[r2SCAN] AlMgZn4 (space group F-43m): Fermi-level DOS projected onto Zn 3d orbitals (per eV per Zn atom) = 0.012, Fermi-level DOS projected onto Al 3p orbitals (per eV per Al atom) = 0.29
[r2SCAN shifted to the HSE06 gap] Er(ClO4)3·H2O (space group P-1): index of refraction at 589 nm along a principal axis tilted 47° from a = 1.62, n(589 nm) at 18° from the b axis = 1.63, index of refraction at 589 nm along a principal axis tilted 46° from a = 1.64
[r2SCAN] CoNb2Rh (space group P4/mmm): formation energy from the elements = -0.22 eV/atom
[r2SCAN] α-aluminum sulfide (space group P61): me* in the ab plane = 0.63 m0, electron mass parallel to the c-axis = 0.66 m0